* orthorhombic strontium lutetium oxide (Fddd), K substituting for Sr, 1 in 4: mBJ calculated widest gap near the Fermi level 5.273 eV, calculated gap between filled and empty levels 0.000 eV
* cubic IrRuSc2 (Fm-3m): PBEsol formation energy -0.80 eV/atom
* orthorhombic Sn2HfGeO8 (Cmmm), (010)-oriented surface, 10.0 Å film: r²SCAN surface energy 1.34 J/m2
* AgNiPt2, film, in (11-20) orientation,, about 8 Å thick, with Au for the outermost Ag: HSE12 calculated band gap 0.00 eV